Q: What does RPBE//r²SCAN+rVV10 give for the reaction Hf(C2H5)3* + F* + C2H6(g) → Hf(C2H5)4* + HF(g) at the added Hf atom (originally bonded to 6 F) on HfF$_4$(100) surface with one added formula unit of HfF$_4$ (simulation cell with a 1.52 nm² cross-section parallel to the surface) (remark: not checked against measurements)?
A: The reaction energy of the ligand's uptake is 3.45 eV.

Q: What does r²SCAN+rVV10 give for the reaction Y* + F* + SiCl4(g) → YCl* + SiFCl3(g) at the added Y atom (originally bonded to 6 F) on YF$_3$(010) surface with one added formula unit of YF$_3$ (simulation cell with a 1.66 nm² cross-section parallel to the surface) (remark: not checked against measurements)?
A: The reaction energy of the ligand's uptake is -0.52 eV.

Task: estimate the RPBE//r²SCAN+rVV10 result for the reaction ZrH3* + F* + SiH4(g) → ZrH4* + SiH3F(g) at a top Zr atom (originally bonded to 6 F; already out on the surface, 6.4 Å from its lattice site) on fluorinated ($\bar{1}$11) surface of monoclinic ZrO$_2$ with 18.0 F atoms per nm² (with surface reconstruction, 1.33 nm² surface cell) (remark: not checked against measurements; includes a rearrangement of the surface; the surface has many rebuilt forms, and lower ones may exist; the surface is metastable, as it has a lower form).
Answer: reaction energy of the ligand's uptake 1.03 eV

Q: What does rev-vdW-DF2//r²SCAN+rVV10 give for the reaction Ni(HCOO)* + F* + HCOOH(g) → Ni(HCOO)2* + HF(g) at a top Ni atom (originally bonded to 5 F) on NiF$_2$(110) facet (simulation cell with a 1.20 nm² cross-section parallel to the surface) (remark: not checked against measurements)?
A: The reaction energy of the ligand's uptake is -0.36 eV.

Q: What does rev-vdW-DF2//r²SCAN+rVV10 give for the reaction Ti(NMe2)* + F* + HNMe2(g) → Ti(NMe2)2* + HF(g) at a top Ti atom (originally bonded to 4 O and 2 F) on fluorinated anatase TiO$_2$(101) surface bearing 10.3 F per nm² (simulation cell with a 1.16 nm² cross-section parallel to the surface) (remark: not checked against measurements; a state may be metastable)?
A: The reaction energy of the ligand's uptake is 1.14 eV.

Task: estimate the HSE06-D3(BJ)//r²SCAN+rVV10 result for the reaction Co* + Cl* + C2H6(g) → Co(C2H5)* + HCl(g) at the added Co atom (originally bonded to 4 Cl) on CoCl2(10-14) with one added CoCl2 unit (1.49 nm² cell) (remark: not checked against measurements; another spin state is close in energy).
Answer: reaction energy of the ligand's uptake 2.43 eV

Task: estimate the rev-vdW-DF2//r²SCAN+rVV10 result for the reaction GaBr2* + F* + HBr(g) → GaBr3* + HF(g) at a top Ga atom (originally bonded to 6 F) on six-coordinated surface site of GaF$_3$(01$\bar{1}$2) (simulation cell with a 2.01 nm² cross-section parallel to the surface) (remark: not checked against measurements; a state may be metastable).
Answer: reaction energy of the ligand's uptake 0.53 eV

Q: What does HSE06-D3(BJ)//r²SCAN+rVV10 give for the reaction Co* + Hacnac(g) → Co(acnac)* + H* (on O) (acnac = 4-iminopent-2-en-2-olate) at a top Co atom (originally bonded to 5 O) on clean CoO(100) (simulation cell with a 1.42 nm² cross-section parallel to the surface) (remark: not checked against measurements; another spin state is close in energy)?
A: The reaction energy of the ligand's uptake is -1.17 eV.

Task: estimate the rev-vdW-DF2//r²SCAN+rVV10 result for the reaction Ag* + Cl* + HI(g) → AgI* + HCl(g) at a top Ag atom (originally bonded to 4 Cl) on AgCl(100) facet (simulation cell with a 1.81 nm² cross-section parallel to the surface) (remark: not checked against measurements; the whole slab distorted, so it may not be the real surface).
Answer: reaction energy of the ligand's uptake -0.62 eV

Task: estimate the RPBE//r²SCAN+rVV10 result for the reaction Sr* + F* + HNMe2(g) → Sr(NMe2)* + HF(g) at a top Sr atom (originally bonded to 7 F) on SrF$_2$(111) facet (simulation cell with a 1.29 nm² cross-section parallel to the surface) (remark: not checked against measurements).
Answer: reaction energy of the ligand's uptake 2.64 eV

Task: estimate the RPBE//r²SCAN+rVV10 result for the reaction Sc(SCH3)2* + F* + CH3SH(g) → Sc(SCH3)3* + HF(g) at a top Sc atom (originally bonded to 5 F) on (100) ScF$_3$ at the fivefold site (simulation cell with a 1.62 nm² cross-section parallel to the surface) (remark: not checked against measurements; a state may be metastable; includes a rearrangement of the surface).
Answer: reaction energy of the ligand's uptake 1.54 eV

Task: estimate the r²SCAN+rVV10 result for the reaction La(THF)* + THF(g) → La(THF)2* at a top La atom (originally bonded to 8 Cl) on LaCl$_3$(10$\bar{1}$0) facet (simulation cell with a 1.96 nm² cross-section parallel to the surface) (remark: not checked against measurements; a state may be metastable).
Answer: reaction energy of the ligand's uptake -0.54 eV